First-principles data

At the WC level, a (0001)-oriented surface of hexagonal InC (P6$_{3}$/mmc, #194) (7.5 Å film) shows a surface energy σ of 0.63 J/m². According to PET-OMat-S (machine-learned potential), a (11$\bar{2}$0)-oriented surface of alpha-GeTe (R3m, #160) (4.2 Å film) has a surface energy σ of 0.19 J/m². According to PBEsol, a (10$\bar{1}$0)-oriented surface of hexagonal FePd (P6$_{3}$/mmc, #194) (7.0 Å film) has a surface energy σ of 1.77 J/m². At the rigid-ion Morse (force field) level, a (001)-oriented surface of monoclinic ordered Sn$_{0.5}$Ge$_{0.5}$O$_{2}$ (P2$_{1}$/c, #14) (5.1 Å film) shows a surface energy σ of 1.89 J/m². According to SCAN, a (110)-oriented surface of tetragonal TiMoN (I4$_{1}$md, #109) (4.4 Å film) (remark: doubtful: it includes the strain energy of another functional's geometry) has a surface energy σ of 2.90 J/m². According to PBEsol, a (100)-oriented surface of tetragonal LaCu$_{2}$Sn$_{2}$ (P4/nmm, #129) (8.9 Å film) has a surface energy σ of 1.09 J/m². At the r2SCAN level, a (0001)-oriented surface of rhombohedral Ta$_{2}$MoCo$_{9}$ (R$\bar{3}$m, #166) (6.1 Å film) (remark: doubtful: it includes the strain energy of another functional's geometry) shows a surface energy σ of 3.05 J/m². According to LDA, the (11-20) surface of YAlN2 (R3m) (3.4 Å film) (remark: doubtful: it includes the strain energy of another functional's geometry) has a surface energy σ of 1.08 J/m². According to PBE, the (0001) surface of hexagonal LaCl3 (P63/m) (6.5 Å film) (remark: doubtful: it includes the strain energy of another functional's geometry) has a surface energy σ of 0.37 J/m². At the revPBE level, a (110)-oriented surface of orthorhombic AuCu$_{2}$Al (Pmmm, #47) (4.4 Å film) (remark: doubtful: it includes the strain energy of another functional's geometry) shows a surface energy σ of 0.69 J/m². According to r2SCAN, a (0001)-oriented surface of hexagonal HfNi$_{3}$ (P6$_{3}$/mmc, #194) (6.4 Å film) (remark: doubtful: it includes the strain energy of another functional's geometry) has a surface energy σ of 2.30 J/m². At the PBEsol level, a (110)-oriented surface of B2 ZrRu (4.6 Å film) shows a surface energy σ of 2.14 J/m². At the PBE level, a (10$\bar{1}$0)-oriented surface of hexagonal NiMoP$_{2}$ (P6$_{3}$/mmc, #194) (5.8 Å film) shows a surface energy σ of 1.64 J/m². According to PBEsol, a (110)-oriented surface of tetragonal HfBiZn (P4/mmm, #123) (6.8 Å film) (remark: doubtful: the cells may differ in a second way, such as a distortion that only some of them made, so their differences needn't come from the stated change) has a surface energy σ of 0.84 J/m². At the PBE level, a (11$\bar{2}$0)-oriented surface of rhombohedral ordered SnS$_{0.5}$Se$_{0.5}$ (R$\bar{3}$m, #166) (8.3 Å film) shows a surface energy σ of 0.18 J/m². According to PBE, the (110) surface of HgTe (F-43m) (6.9 Å film) (remark: doubtful: it includes the strain energy of another functional's geometry) has a surface energy σ of 0.12 J/m².